Simulation summary

- Co substituting for W at the (114)[1-10] symmetric tilt grain boundary in C11b WSi2, one solute atom per 0.82 nm²: DFT (r2SCAN) (remark: not checked against measurements) lowest segregation energy, referenced to a substitutional site in bulk WSi2 (negative values favour segregation) -1.81 eV
- Co substituting for Si at the coincidence interface of tetragonal WSi2(110) with Ti-terminated TiN(111), substituting on the most open Si site, one solute atom per 0.71 nm², matched at 4:9 surface cells, rotated by 0.2°, TiN strained by 1.2% and 0.4%: DFT (r2SCAN) (remark: not checked against measurements; an idealized interface, with no sites tried inside the TiN; may not be fully relaxed) ΔE_seg from a substitutional site in bulk WSi2 (negative = attractive) -0.64 eV